Calculated properties

gallium(III) nitride (GaN), S dopant on a N site neighboring a N monovacancy (SN–VN), charge +1, C1 symmetry, local vibrational mode: the 3rd highest of 3, in a phonon gap
functional: r²SCAN
mode kinetic energy fraction on the defect S: 0.74
kinetic energy distribution (KED) fraction for one gallium atom 2.28 Å from the defect's sulfur: 0.12
kinetic energy distribution (KED) fraction for one gallium atom 2.33 Å from the defect's sulfur: 0.06
vibration angle of the defect's S atom with respect to the c-axis: 84 deg

zinc-blende InP [F-43m], N on P's site next to P on In's site, charge 0, C3v symmetry, local vibrational mode: the 7th highest of 7 found about its light atoms, shared by the defect's P and N, in a phonon gap
functional: r²SCAN
remark: further local modes may be missing
mode kinetic energy fraction on the defect P: 0.53
mode kinetic energy fraction on the defect N: 0.12
max. E_kin(atom)/E_kin(mode) among the 3 P atoms at 2.28 Å from the defect P: 0.06
weight in the mode's kinetic energy distribution (KED) of a single P at 2.28 Å from the defect P, 2nd highest of 3 such atoms: 0.05
KE_atom/KE_mode for P at 2.28 Å from the defect P (rank 3 of 3 such atoms, largest share first): 0.05
tilt of the defect P atom's oscillation direction away from ⟨111⟩: 3 deg

zinc-blende GaAs [F-43m], B on Ga's site next to interstitial H, charge +1, Cs symmetry, local vibrational mode: the highest of 6, mainly a stretch of As-H
functional: r²SCAN
remark: the structure may be metastable in r2SCAN
mode kinetic energy fraction on the defect H: 0.99
tilt of the defect H atom's oscillation direction away from ⟨111⟩: 3 deg

monoclinic ZrO2 [P21/c], Si on Zr's site next to a vacancy of Zr, charge -4, C1 symmetry, local vibrational mode: the 2nd highest of 3, mainly a stretch of O-Si
functional: r²SCAN
kinetic energy distribution (KED) fraction for the more strongly contributing of 2 O atoms located 1.58 Å from the defect Si: 0.56
fractional contribution to the mode's kinetic energy from the smaller contributor of 2 oxygen atoms 1.58 Å from the defect's silicon: 0.21
mode kinetic energy fraction on the defect Si: 0.20

sapphire (aluminum oxide), C dopant on an O site neighboring a Ga dopant on an Al site (CO–GaAl), charge +3, C1 symmetry, local vibrational mode: the highest of 2
functional: r²SCAN
mode kinetic energy fraction on the defect C: 0.65
fraction of the mode's kinetic energy on one O atom 1.41 Å from the defect C atom: 0.24
fraction of the mode's kinetic energy on one O atom 1.43 Å from the defect C atom: 0.07
vibration angle of the defect's C atom with respect to the c-axis: 22 deg

4H-silicon carbide, Ti dopant on a Si site neighboring the N interstitial (Ti(Si)–N(i)), 4H polytype, charge 0, Cs symmetry, local vibrational mode: the highest of 2, mainly a stretch of C-N
functional: r²SCAN
mode kinetic energy fraction on the defect N: 0.55
kinetic energy distribution (KED) fraction for one carbon atom 1.34 Å from the defect's nitrogen: 0.42
vibration angle of the defect's N atom with respect to the c-axis: 83 deg